rhombohedral LiY<sub>2</sub>ZrON<sub>3</sub> (space group R3m)
functional: r²SCAN+rVV10
net magnetic moment: 0.00 μB/atom

tetragonal Ca<sub>2</sub>CrMn<sub>2</sub>P<sub>2</sub>O<sub>2</sub> (space group I4/mmm)
functional: r2SCAN meta-GGA
net magnetic moment: 0.00 μB/atom

hexagonal MnRhO<sub>3</sub> (space group P6<sub>3</sub>/mmc)
functional: r²SCAN+U
remark: the magnetic order is undecided
net magnetic moment: 0.27 μB/atom

TeSe (space group P1)
functional: r²SCAN+rVV10
net magnetic moment: 0.00 μB/atom

rhombohedral Ti<sub>15</sub>Mo<sub>6</sub>Al<sub>7</sub> (space group R-3)
functional: DFT (PBEsol)
net magnetic moment: 0.00 μB/atom

orthorhombic Rb<sub>2</sub>CuVO<sub>4</sub> (space group Pnma)
functional: r2SCAN meta-GGA
net magnetic moment: 0.00 μB/atom

trigonal Ba<sub>2</sub>Pd (space group P-3m1)
functional: optB86b-vdW
net magnetic moment: 0.00 μB/atom

monoclinic LaSc<sub>2</sub>NbS<sub>6</sub> (space group Cm)
functional: r²SCAN+rVV10
net magnetic moment: 0.00 μB/atom

cubic Na<sub>3</sub>In<sub>2</sub> (space group I2<sub>1</sub>3)
functional: r2SCAN meta-GGA
net magnetic moment: 0.00 μB/atom

BaSr5As3 (space group P1)
functional: r2SCAN meta-GGA
net magnetic moment: 0.00 μB/atom

trigonal ordered K<sub>1.5</sub>Na<sub>0.5</sub>Bi (space group P-3m1)
functional: optB86b-vdW
net magnetic moment: 0.00 μB/atom

monoclinic ordered Mg<sub>0.25</sub>Zn<sub>0.75</sub>S (space group C2)
functional: r2SCAN meta-GGA
net magnetic moment: 0.00 μB/atom

SnWO3 (space group P-1)
functional: r²SCAN+rVV10
net magnetic moment: 0.00 μB/atom

Gd3Al5O12 (space group P-3m1)
functional: r2SCAN meta-GGA
net magnetic moment: 0.00 μB/atom

hexagonal LaPdSn (space group P-62m)
functional: r2SCAN meta-GGA
net magnetic moment: 0.00 μB/atom

tetragonal Cu<sub>2</sub>SiO<sub>4</sub> (space group P4/nmm)
functional: r²SCAN+U
net magnetic moment: 0.00 μB/atom

GaMoSbSe5 (space group P1)
functional: r²SCAN+rVV10
net magnetic moment: 0.00 μB/atom

trigonal ScF<sub>3</sub> (space group P3<sub>1</sub>21)
functional: r2SCAN meta-GGA
net magnetic moment: 0.00 μB/atom

monoclinic Co<sub>3</sub>AsP (space group P2<sub>1</sub>/m)
functional: r²SCAN+rVV10
net magnetic moment: 0.00 μB/atom

cubic ScVRh<sub>2</sub> (space group Fm-3m)
functional: r2SCAN meta-GGA
net magnetic moment: 0.00 μB/atom

hexagonal WBeB (space group P6<sub>3</sub>/mmc)
functional: r2SCAN meta-GGA
net magnetic moment: 0.00 μB/atom

orthorhombic SrCrF<sub>5</sub> (space group P2<sub>1</sub>2<sub>1</sub>2<sub>1</sub>)
functional: r²SCAN+U
remark: the magnetic order is undecided
net magnetic moment: 0.00 μB/atom

Sr2RuO5 (space group P212121)
functional: r2SCAN meta-GGA
net magnetic moment: 0.00 μB/atom

KHg4SbTe3 (space group P-43m)
functional: r²SCAN+rVV10
net magnetic moment: 0.00 μB/atom

orthorhombic Cr<sub>2</sub>CoGa (space group Pmma)
functional: r2SCAN meta-GGA
remark: the magnetic order is undecided
net magnetic moment: 0.00 μB/atom

tetragonal Cu<sub>4</sub>O<sub>4</sub>TeS (space group P4/mmm)
functional: r²SCAN+rVV10
remark: the magnetic order is undecided
net magnetic moment: 0.16 μB/atom

Si2S5 (space group C2/c)
functional: r²SCAN+rVV10
net magnetic moment: 0.00 μB/atom

triclinic Y<sub>2</sub>NbS<sub>5</sub> (space group P1)
functional: r²SCAN+rVV10
remark: the magnetic order is undecided
net magnetic moment: 0.01 μB/atom

orthorhombic SrGa<sub>2</sub>GeN<sub>4</sub> (space group Ama2)
functional: r2SCAN meta-GGA
net magnetic moment: 0.00 μB/atom

tetragonal YMnCoSi<sub>2</sub> (space group P4/nmm)
functional: r2SCAN meta-GGA
net magnetic moment: 0.00 μB/atom

rhombohedral AlRuO<sub>3</sub> (space group R32)
functional: r2SCAN meta-GGA
net magnetic moment: 0.00 μB/atom

monoclinic Y<sub>2</sub>Ti<sub>2</sub>Si<sub>3</sub> (space group P2<sub>1</sub>/m)
functional: r2SCAN meta-GGA
net magnetic moment: 0.00 μB/atom